First-principles data

* Pt at the Σ3 (111)[1-10] symmetric tilt grain boundary in fcc Cu, substituting for Cu on the boundary plane, one solute atom per 0.66 nm²: r2SCAN meta-GGA (remark: this method missed its lab check) energy change on moving the solute from a substitutional site in bulk Cu to the segregation site 0.02 eV